Calculated properties

Ir2PtNi (Pmm2, no. 25); RPA@r2SCAN; energy relative to the I-4m2 phase: -11.41 meV/atom